First-principles data

formula	space group	case	method	remark	minimum principal component of the elastic dipole tensor, charge state -2, Fermi level at the valence band maximum (positive for expansion) [eV]	intermediate principal value of the elastic dipole tensor (positive = expansive) for charge state -2, Fermi level at the VBM [eV]	highest principal component of the elastic dipole tensor, P_max (charge state -2, Fermi level at the valence band maximum, positive for expansion of the host) [eV]
wurtzite AlN	P63mc	N_{i}-Hf_{Al} associate, energetically preferred configuration in each charge state	r²SCAN	not checked against measurements	3.4	30.6	37.5